Simulation summary

With PET-OMat-S (machine-learned potential), we obtain for intermetallic SrCoIn$_2$ (No. 63) a bulk modulus of 47 GPa.
With Stillinger-Weber (force field), we obtain for the cadmium mercury zinc sulfide CdHg$_3$Zn$_4$S$_8$ (No. 156) a bulk modulus of 84 GPa.
Calculations on Ru (Fm-3m) with DFT-PBEsol yield a bulk modulus of 344 GPa. As measured, Ru (P63/mmc) has a bulk modulus of 316 GPa.
Calculations on VW$_3$CN$_3$ (No. 187) with DFT-PBEsol yield a bulk modulus of 393 GPa.